First-principles data

Li2AuBr in Fm-3m was studied in PET-MAD-S 1.6 (machine-learned potential), where its lowest ω_opt(Γ) (< 0 if imaginary) equals -34.69 cm⁻¹.
tetragonal CaIn3Sc2 in P4/mmm, #123 was studied in PET-MAD-S 1.6 (machine-learned potential), where its lowest ω_opt(Γ) (< 0 if imaginary) equals 69.27 cm⁻¹.